Computed values

- Ba$_2$HfS$_4$ [I4/mmm, No. 139]: hybrid DFT (HSE06) (remark: or more) HSE06 electron effective mass along the heaviest direction 50 mₑ
- PdInSn2 [P4/mmm], (221) surface: r2SCAN+rVV10 (remark: perhaps lowered by a distortion) γ$_{surf}$ 0.17 J m⁻²
- antimony telluride iodide [C2/m, No. 12]: r2SCAN with independent particles and HSE06's gap polarization anisotropy of the absorption onset 0.23 eV, independent-particle electronic dielectric constant 12.11, theoretical maximum solar cell efficiency for a film 500 nm thick 20.6 %, α(589 nm) 12.42 per μm
- Ti4C3N [R-3m], spin-orbit: if heavy: DFT (r2SCAN) r2SCAN square-wire resistivity ρ (w = 8 nm, T = 300 K, any SOC correction included) 30.5 μΩ·cm
- Fe$_8$Al$_3$ [R$\bar{3}$m, No. 166]: DFT (PBEsol) e-ph-limited resistivity at 300 K, minimised over current direction 25.97 μΩ·cm, average phonon-limited current spin polarization 58 %, magnitude of the mean phonon-limited current spin polarization 58 %, max. current spin polarization P$_{max}$ over all directions (e–ph scattering only) 65 %
- CaNi$_2$Si [P6$_3$/mmc, No. 194]: G0W0@r2SCAN excited-electron lifetime at 2 eV from one-shot GW 5.6 fs, single-shot GW inelastic MFP of excited electrons at 2 eV 3.2 nm, single-shot GW inelastic MFP of excited electrons at 5 eV 0.6 nm, τ$_h$ at 2 eV (G₀W₀) 3.0 fs, hot-hole inelastic mean free path λ$_h$ at 2 eV from one-shot GW 0.3 nm
- Sr3Ga2As4 [C2/c]: a photodiode's simulation (drift-diffusion, with HSE06's gap and AMSET on r2SCAN's bands) bandwidth (BW) as a photodiode 2.96 GHz, bandwidth-efficiency product 2.96 GHz, saturation current density J$_{sat}$ 193.4 A/cm², quantum efficiency at a wavelength of 355 nm 100 %
- Zn$_2$Ge$_3$O$_8$ [P4$_3$32, No. 212], (100) face: DFT (r2SCAN) E$_{vac}$ − E$_{VBM}$ 6.84 eV
- barium yttrium oxide [Pnma, No. 62]: Boltzmann equation in r2SCAN ratio of coherence conductivity κ$_c$ to total lattice thermal conductivity κ$_L$ at 600 K (BTE with the r2SCAN functional) 18.89 %, κ$_{ph}$ anisotropy ratio (max/min, 600 K, r2SCAN-BTE) 2.32, lattice thermal conductivity along the least conductive direction at 600 K (BTE, r2SCAN) 1.85 W/(m·K), average phonon broadening relative to mode frequency at 600 K from the BTE with the r2SCAN functional 4.79 %, r²SCAN-calculated mean κ$_{ph}$ at 600 K 2.77 W/(m·K)
- CuAlGeTe$_4$ [I$\bar{4}$, No. 82]: DFT (r2SCAN) net spin moment 0.00 μB/atom
- magnesium fluorotitanate [R$\bar{3}$, No. 148]: r2SCAN+U+rVV10 enthalpy of formation -3.74 eV atom⁻¹
- ScTi$_2$N$_3$ [P$\bar{3}$m1, No. 164]: DFT (r2SCAN) resistivity ρ at 300 K 27.3 μΩ·cm
- Cu2SiTe3 [Cc]: r2SCAN+rVV10 shear modulus of elasticity 29 GPa, modulus of elasticity 75 GPa
- Ti3Al [P63/mmc]: DFT (r2SCAN) ω$_p$,mid/ω$_p$,max (principal values) 0.54, total solar absorptance of a smooth, flat surface 41 %, daylight transmittance at a film thickness of 10 nm 19 %, Q$_{LSP}$ (−ε′/ε″) at 633 nm 0.00, reflectance R at λ = 633 nm 55 %, polarization-dependent reflectance difference (633 nm) 1 points
- LaPdSb [P63/mmc]: r2SCAN+rVV10 density ρ 8.07 g/cm3, decomposition energy (negative if stable) -95 meV atom⁻¹, E$_{coh}$ 5.09 eV atom⁻¹, electronic density of states at the Fermi level N(E$_F$) 0.18 per eV per atom
- Nb$_5$Se$_2$ [I4/mmm, No. 139]: r2SCAN+rVV10 enthalpy of formation -0.53 eV atom⁻¹
- TaAl2 [Pnma]: DFT (r2SCAN) net spin moment 0.00 μB/atom
- Ag$_5$Cr$_2$F$_{12}$ [P$\bar{1}$, No. 2]: DFT (r2SCAN) compression modulus 46 GPa
- ordered AgAlSe$_{0.5}$S$_{1.5}$ [C2, No. 5]: hybrid DFT (HSE06) calculated energy gap 2.90 eV
- YAM (yttrium aluminium monoclinic): r2SCAN, harmonic maximum phonon energy ħω_max (r²SCAN) 916 1/cm, minimum r2SCAN phonon frequency at cell-doubling zone-boundary points (negative if imaginary) 55 1/cm, upper edge divided by lower edge of the lowest-frequency gap in the r2SCAN phonon spectrum (set to 1 without a gap) 1.01, volumetric heat capacity at 298 K in the harmonic approximation (r2SCAN) 2.28 MJ/(m³·K)
- Zn2HfO4 [P4122], temperature: 300: Boltzmann equation in r2SCAN r²SCAN-calculated mean κ$_{ph}$ at 300 K 4.07 W/(m·K), lattice thermal conductivity along the least conductive direction at 300 K (BTE, r2SCAN) 3.93 W/(m·K), κ$_{ph}$ anisotropy ratio (max/min, 300 K, r2SCAN-BTE) 1.10, average phonon broadening relative to mode frequency at 300 K from the BTE with the r2SCAN functional 3.70 %, ratio of coherence conductivity κ$_c$ to total lattice thermal conductivity κ$_L$ at 300 K (BTE with the r2SCAN functional) 13.16 %
- YPd$_2$Si$_2$ [I4/mmm, No. 139]: DFT (r2SCAN) net spin moment 0.00 μB/atom
- PbSb2O6-type strontium metaantimonate: DFT (r2SCAN) lattice contribution to the thermal conductivity along a at 300 K (Boltzmann transport, r2SCAN functional) 13.03 W/(m·K), b-axis κ$_l$ at T = 300 K obtained by solving the BTE with the r²SCAN functional 13.03 W/(m·K), phonon thermal conductivity along the c axis at 300 K from r2SCAN Boltzmann transport calculations 4.90 W/(m·K), κ-weighted median phonon MFP (r2SCAN, BTE, 300 K) 37.3 nm, κ$_L$ (avg., isotopically pure, 300 K, r2SCAN-BTE) 10.38 W/(m·K), 4-phonon to total scattering rate ratio for heat-carrying modes (phonon BTE, r2SCAN, 300 K) 4.6 %
- Fe$_4$(PO$_4$)$_3$ [Cc, No. 9]: r2SCAN+U volume 11.9 A^3/atom
- cadmium diarsenide [P6$_3$/mmc, No. 194]: optB86b-vdW volume 22.4 A^3/atom
- LuCuS$_2$ [P6$_3$/mmc, No. 194]: hybrid DFT (HSE06) calculated smallest direct gap 3.58 eV
- VFe$_2$B$_4$ [Immm, No. 71]: DFT (r2SCAN) enthalpy of formation -0.48 eV atom⁻¹
- PdAl$_4$Si [R$\bar{3}$m, No. 166]: DFT (r2SCAN) volume 17.5 A^3/atom
- CuNbTe$_2$ [P2$_1$/m, No. 11]: r2SCAN+rVV10 density ρ 7.67 g/cm3, decomposition energy (negative if stable) 4 meV atom⁻¹, E$_{coh}$ 4.38 eV atom⁻¹, electronic density of states at the Fermi level N(E$_F$) 0.33 per eV per atom
- Ag2HgSiTe2Se2 [C2]: hybrid DFT (HSE06) volume 28.9 A^3/atom
- ThSe2 [Pnma]: hybrid DFT (HSE06) calculated smallest direct gap 1.23 eV
- U$_2$Ru$_3$P [R$\bar{3}$m, No. 166]: DFT (r2SCAN) highest magnetic moment on any atom 1.05 μB, saturation magnetic polarisation J$_s$ 0.25 T, Fermi-level spin polarization magnitude 49 %, energetic preference for ferromagnetism over the lowest-lying alternative ordering 38 meV per magnetic atom